[rev-vdW-DF2//r2SCAN+rVV10] Cl/InP(110) with 10.9 Cl atoms nm⁻² adsorbed on the originally clean surface, removal of one surface atom as InCl(g), in-plane supercell area: 1.47 nm2 (remark: not checked against measurements; a rebuilt layer, which a real surface needn't reach; an upper bound): energy required for removal at the least strongly held site found, any ligands being taken from the surface = 1.65 eV
[RPBE//r2SCAN+rVV10] surface obtained from bare a-InGaZnO4 by exchanging 7.7 O per nm² for 2 Cl apiece, removal of one surface atom as GaCl3(g), in-plane supercell area: 1.16 nm2 (remark: not checked against measurements; a rebuilt layer, which a real surface needn't reach; an upper bound; one patch of a glass that a learned potential made): energy required for removal at the least strongly held site found, any ligands being taken from the surface = 0.44 eV
[rev-vdW-DF2//r2SCAN+rVV10] Si(111)-(2×2) with adatoms and rest atoms and 5.9 HCl nm⁻² adsorbed on the initially clean surface, removal of one surface atom as SiCl3(g), in-plane supercell area: 1.53 nm2 (remark: not checked against measurements; a rebuilt layer, which a real surface needn't reach; an upper bound): energy required for removal at the least strongly held site found, any ligands being taken from the surface = 3.13 eV
[RPBE//r2SCAN+rVV10] initially bare Ag(111), after adsorbing 6.9 O per nm², removal of one surface atom as Ag(g), 0.86 nm² cell (remark: not checked against measurements; a rebuilt layer, which a real surface needn't reach; an upper bound): energy required for removal at the least strongly held site found, any ligands being taken from the surface = 1.96 eV
[RPBE//r2SCAN+rVV10] reconstructed hydroxylated tetragonal SrTiO3(001) with SrO termination, μ2-OH bridging two Sr plus lattice OH, after adsorption of 0.8 HF/nm², removal of one surface atom as H2O(g), in-plane supercell area: 1.21 nm2 (remark: not checked against measurements; a rebuilt layer, which a real surface needn't reach; an upper bound): energy required for removal at the least strongly held site found, any ligands being taken from the surface = 0.50 eV
[rev-vdW-DF2//r2SCAN+rVV10] initially bare 4H-SiC(11-20), after adsorbing 22.4 F per nm², removal of one surface atom as SiF4(g), 1.07 nm² cell (remark: not checked against measurements; a rebuilt layer, which a real surface needn't reach; an upper bound): energy required for removal at the least strongly held site found, any ligands being taken from the surface = 2.18 eV
[r2SCAN+rVV10] F-modified m-HfO2(001) with 7.6 nm⁻² bridge-bonded F, after 2:1 F-for-O substitution of 3.8 O nm⁻², removal of one surface atom as HfF4(g), in-plane supercell area: 1.05 nm2 (remark: not checked against measurements; an upper bound; the starting surface has a lower form): energy required for removal at the least strongly held site found, any ligands being taken from the surface = 4.91 eV
[r2SCAN+rVV10] pristine Nb(110) surface, removal of one surface atom as Nb(g), in-plane supercell area: 0.92 nm2 (remark: not checked against measurements; an upper bound): energy required for removal at the least strongly held site found, any ligands being taken from the surface = 8.08 eV
[rev-vdW-DF2//r2SCAN+rVV10] (100) surface of Si0.5Ge0.5, reconstructed p(2×2) with buckled dimers and initially bare, after adsorbing 4.9 Cl per square nanometre, removal of one surface atom as GeCl4(g), in-plane supercell area: 1.23 nm2 (remark: not checked against measurements; an upper bound; one random arrangement of the alloy): energy required for removal at the least strongly held site found, any ligands being taken from the surface = 6.10 eV
[HSE06//r2SCAN+rVV10] fluorinated α-Al2O3(0001) with 15.3×10¹⁴ bridging F/cm², after adsorbing 5.8×10¹⁴ HF/cm², removal of one surface atom as AlF3(g), in-plane supercell area: 1.37 nm2 (remark: not checked against measurements; a rebuilt layer, which a real surface needn't reach; an upper bound): energy required for removal at the least strongly held site found, any ligands being taken from the surface = 3.55 eV
[rev-vdW-DF2//r2SCAN+rVV10] GaN(10-10) carrying 4.1 × 10¹⁴ HF cm⁻² on a termination of one OH per top Ga and one H per top N, removal of one surface atom as GaF3(g), in-plane supercell area: 0.99 nm2 (remark: not checked against measurements; a rebuilt layer, which a real surface needn't reach; an upper bound): energy required for removal at the least strongly held site found, any ligands being taken from the surface = 5.65 eV
[rev-vdW-DF2//r2SCAN+rVV10] diamond(100)-(2×1), with one H on each dimer atom, after replacing 11.9 H per nm² by Cl, removal of one surface atom as CCl(g), in-plane supercell area: 1.01 nm2 (remark: not checked against measurements; an upper bound): energy required for removal at the least strongly held site found, any ligands being taken from the surface = 7.03 eV
[HSE06//r2SCAN+rVV10] Ge(110), with one H on each top Ge atom, after replacing 4.4 H per nm² by Br, removal of one surface atom as GeBr(g), 1.36 nm² cell (remark: not checked against measurements; an upper bound): energy required for removal at the least strongly held site found, any ligands being taken from the surface = 4.04 eV
[r2SCAN+rVV10] Br-covered Rh(100) at a coverage of 3.5 Br atoms/nm², starting from the clean surface, removal of one surface atom as Rh(g), in-plane supercell area: 1.15 nm2 (remark: not checked against measurements; an upper bound; its electronic state is in doubt): energy required for removal at the least strongly held site found, any ligands being taken from the surface = 6.30 eV
[RPBE//r2SCAN+rVV10] β-Si3N4(10-10) with 4.5 NH2 and 4.5 NH per nm², after adsorbing 1.5 HCl per nm², removal of one surface atom as NH3(g), 1.32 nm² cell (remark: not checked against measurements; an upper bound): energy required for removal at the least strongly held site found, any ligands being taken from the surface = 0.41 eV
[r2SCAN+rVV10] previously adsorbate-free (110) face of rutile-structure GeO2 loaded with 3.7 HBr per square nanometer, removal of one surface atom as H2O(g), in-plane supercell area: 1.07 nm2 (remark: not checked against measurements; an upper bound; sensitive to the slab's thickness): energy required for removal at the least strongly held site found, any ligands being taken from the surface = 3.47 eV